Computed values

r2SCAN gives a sheet of rhombohedral VS$_{2}$ (R-3m, rhombohedral) (thickness 1 layer) (remark: doubtful: it includes the strain energy of another functional's geometry) a formation energy of -0.98 eV per atom.
SevenNet-0 (machine-learned potential) predicts that a neutral Sc vacancy defect in trigonal ordered Sc$_{0.25}$In$_{0.5}$Ga$_{0.25}$N (P3m1, trigonal) (32-atom host supercell, chemical potentials taken from the elemental phases) has an energy of formation of 9.07 eV.
PBEsol gives a sheet of HfSiTe (in-plane strain ε$_{xx}$ = ε$_{yy}$ = +0.5%) (remark: doubtful) a work function φ of 4.63 eV.
PBEsol gives the trigonal ordered Sn$_{0.5}$Ge$_{0.5}$(10-10) surface (P-3m1, trigonal) (H-passivated thin film, t = 7.4 Å) a density of states N(E) averaged over approximately E$_{F}$ ± 0.2 eV of 0.059 states/eV per atom and a surface energy referenced to the bulk and molecular H$_{2}$ of 0.257 J/m².
PBE predicts that monoclinic ordered In$_{0.5}$AlGa$_{0.5}$O$_{3}$ (Cm, monoclinic) has a mixing energy relative to InGa$_{3}$O$_{6}$ and InAl$_{3}$O$_{6}$ in the Cm structure of -0.581 meV atom⁻¹.
PET-MAD-S 1.6+D3(BJ) (machine-learned potential) predicts that hexagonal ordered In$_{0.5}$Ga$_{0.5}$Se (P6$_{3}$mc, hexagonal) has a C$_{44}$ of 8.88 GPa.
optB88-vdW gives the Rh2O3(II)-type Al$_{2}$O$_{3}$(010) surface (9.6-Å-thick slab) an ionization potential of 6.74 eV.
PBEsol predicts that TaGe2Sb (R3m) has a formation energy of 0.17 eV per atom.
revPBE+D3(BJ) predicts that the (100) surface of In2BAlN4 (I-4) (11.4 Å film) (remark: doubtful: it includes the strain energy of another functional's geometry) has a γ$_{surf}$ of 2.75 J/m².
PBEsol gives a neutral Al vacancy defect (site 1 of 2) in trigonal InGaAlN$_{3}$ (P3m1, trigonal) (36-atom host supercell) (remark: doubtful: the moment doesn't fit the electron count, so bands are partly filled on this k-mesh) a cell spin magnetic moment of 2.75 μ_B and a maximum spin magnetic moment on a single atom of 0.423 μ_B.
SevenNet-l3i5 (machine-learned potential) gives orthorhombic BaPbTi$_{2}$O$_{6}$ (Imm2, orthorhombic) a frequency of the highest optical mode at Γ in the computed cell of 757.1 cm⁻¹.
r2SCAN gives Sb replacing Te in trigonal Hf$_{3}$SSe$_{4}$Te (P3m1, trigonal) (1/4 substitution) a density of states N(E) averaged over approximately E$_{F}$ ± 0.4 eV of 0.153 states/eV per atom.